DFT results

According to LAK on r²SCAN geometries, an O atom (bonded to 1 In, 1 Ga and 1 Zn; 3.02 Å from the defect) at an O vacancy holding one H (charge -1; as H on metal; the missing O was bonded to 1 Ga and 2 Zn; nearest metals Zn at 1.8 Å, Zn at 2.5 Å, Ga at 2.7 Å, Zn at 3.4 Å and Ga at 3.8 Å) in amorphous InGaZnO4 with a low mass density of 5.53 g cm⁻³ (remark: such values missed their lab check; a learned potential made the glass; metals trap two of the electrons, and in HSE06 such forms are almost never as stable as charge +1) has a ¹⁷O quadrupole coupling C_Q (eQV_zz/h) of 4.47 MHz.